Computed values

Calculations on an unsupported 6-cation-layer slab model of the (111) surface of cubic fluorite CeO2 (Fm-3m) (dopants in the second cation layer: 2 Y for Ce and 1 O vacancy in a bare 1×2 cell of 102 Å²) with PBEsol on r2SCAN+rVV10 geometries (remark: the same calculation in r2SCAN+rVV10 missed its lab check) yield an E_seg (vs. film center, negative = favorable) of -0.115 eV per Y.
Calculations on a freestanding (101)-oriented tetragonal ZrO2 (P42/nmc) thin film with a thickness of 6 cation layers (indexed on a 3.6 × 3.6 × 5.2 Å cell, with 2 H2O taken up on each face, doped with 2 Y for Zr and 1 O vacancy per 45 Å² cell, dopants in the second cation layer) with PBEsol on r2SCAN+rVV10 geometries (remark: the same calculation in r2SCAN+rVV10 missed its lab check; includes a lasting rearrangement of the host) yield an E_seg (vs. film center, negative = favorable) of -0.287 eV per Y.
With PBEsol on r2SCAN+rVV10 geometries, we obtain for a freestanding HfO2 membrane with (111) faces and 6 cation layers, derived from the polar oIII polymorph (Pca2_1) (polar axis c, 1 OH⁻ on the positive face and 1 H⁺ on the negative face, with 2 Y for Hf and 1 O vacancy per 45 Å² cell, dopants in the outermost cation layer at the positive face) (remark: the same calculation in r2SCAN+rVV10 missed its lab check; includes a lasting rearrangement of the host) an E_seg (vs. film center, negative = favorable) of -1.158 eV per Y.